Computed values

Q: What does HSE06-D3(BJ)//r2SCAN+rVV10 give for a full inhibitor layer of 2,2,6,6-tetramethyl-3,5-heptanedione (enol) (bound by Hthd + OH* → C11H19O2* + H2O) on amorphous SiO2 with 4.1 OH per nm² (1.45 nm² cell, 1.4 molecules per nm²) (remark: r2SCAN+rVV10 missed its lab check on layers' densities and losses; one patch of a glass that a learned potential made; the full layer is unfavourable at 200 °C and 100 Pa; the slab has a lower form)?
A: The mean reaction energy, ΔE_rxn, per molecule is -0.10 eV and the ΔEr of re-attaching the weakest-held molecule is 0.13 eV.